Simulation summary

BiAgOSe (P4/nmm, No. 129) by mBJ → hole conductivity effective mass (directional harmonic mean) 0.559 mₑ
Ca3S2Se (P-3m1), -1.2% biaxial strain in the (10-10) plane by PET-MAD-S 1.6 (machine-learned potential) → volume per atom 23.8 Å³ per atom
lanthanum titanium oxide (La₄Ti₃O₁₂) (R-3, No. 148), +1.5% biaxial strain in the (0001) plane by PBEsol (remark: without LO-TO splitting) → highest phonon wavenumber at q = 0 (without LO–TO splitting) 723 cm⁻¹
sodium scandium bismuth oxide (NaSc₂BiO₆) (R3, No. 146), at 8 GPa by r2SCAN → volume per atom 12.0 Å³ per atom
Sn₃TiS₃Se₅ (P3m1, No. 156) by r2SCAN+D3(BJ) (remark: doubtful) → average electron effective mass 0.90 mₑ
Ca2AgPtIn4 (Amm2) by SG4 → density of states N(E) averaged over approximately EF ± 0.4 eV 0.382 states/eV per atom
SrCu2SiS4 (I-42m), +1.2% biaxial strain in the (001) plane by PBEsol → E(ε) − E(0) 1.335 meV/atom, mean biaxial stress (tension positive) 0.962 GPa
Ru-Pt compound RuPt₄ (R-3m, No. 166) by PBEsol+SOC → density of states N(E) averaged over approximately EF ± 0.2 eV 1.368 states/eV per atom